First-principles data

| Formula | Space group | Case | Functional | Remark | Result |
|---|---|---|---|---|---|
| rock-salt YN | Fm-3m | Mg on Y's site | DD-RSH-CAM | - | trap level Et − Ev (0/1−) 0.00 eV; trap depth Ec − Et (0/1−) 1.09 eV |
| Cu2AlBS4 | I-4 | B vacancy | HSE06 | - | trap level Et − Ev (1−/2−) 1.21 eV; trap depth Ec − Et (1−/2−) 1.79 eV; trap level Et − Ev (2−/3−) 1.72 eV; trap depth Ec − Et (2−/3−) 1.28 eV |
| rhombohedral DyFO | R-3m | hydrogen interstitial | DD-RSH-CAM | 4f levels left out | trap level Et − Ev (1+/1−) 5.21 eV; trap depth Ec − Et (1+/1−) 3.28 eV |
| tetragonal Cu2Rb2S4Ti | P42/mcm | substitutional magnesium on the copper site | HSE06 | further charges may be stable | trap level Et − Ev (1+/0) 1.71 eV; trap depth Ec − Et (1+/0) 0.92 eV; trap level Et − Ev (0/1−) 2.25 eV; trap depth Ec − Et (0/1−) 0.39 eV |
| hexagonal AgDy3GeS7 | P63 | silver vacancy | HSE06 | 4f levels left out | trap level Et − Ev (1+/0) 0.33 eV; trap depth Ec − Et (1+/0) 2.60 eV; trap level Et − Ev (0/1−) 0.69 eV; trap depth Ec − Et (0/1−) 2.24 eV |
| CsYCdSe3 | Cmcm | Li on Cd's site | r2SCAN+rVV10 with HSE06 band edges | further charges may be stable | trap level Et − Ev (0/1−) 0.52 eV; trap depth Ec − Et (0/1−) 2.61 eV |
| orthorhombic La3S6Sb | Cmc21 | hydrogen interstitial | r2SCAN+rVV10 with HSE06 band edges | further charges may be stable | trap level Et − Ev (1+/1−) 0.72 eV; trap depth Ec − Et (1+/1−) 1.26 eV |
| monoclinic Na2O7Sb4 | C2/c | substitutional chlorine on the oxygen site, 8f site at (0.21, 0.32, 0.04) | HSE06 | further charges may be stable | trap level Et − Ev (1+/1−) 2.69 eV; trap depth Ec − Et (1+/1−) 1.35 eV |
| Au3SbS3 | R3c | S vacancy | DD-RSH-CAM | further charges may be stable | trap level Et − Ev (2+/0) 0.35 eV; trap depth Ec − Et (2+/0) 1.74 eV; trap level Et − Ev (0/2−) 1.74 eV; trap depth Ec − Et (0/2−) 0.34 eV |
| GaAl2Sb3 | Cc | Sb on Al's site, site 4a at 0.0 0.42 1.0 | HSE06 | - | trap level Et − Ev (1−/2−) 1.58 eV; trap depth Ec − Et (1−/2−) 0.00 eV |
| hexagonal AcCl3 | P63/m | chlorine vacancy | r2SCAN+rVV10 with HSE06 band edges | - | trap level Et − Ev (1+/0) 4.75 eV; trap depth Ec − Et (1+/0) 1.62 eV; trap level Et − Ev (0/1−) 5.79 eV; trap depth Ec − Et (0/1−) 0.58 eV |
| monoclinic MgSO4·H2O | C2/c | oxygen vacancy, crystallographic site 4e, x/a = 0, y/b = 0.88, z/c = 0.25 | r2SCAN with HSE06 band edges | further charges may be stable | trap level Et − Ev (2+/0) 2.32 eV; trap depth Ec − Et (2+/0) 5.35 eV |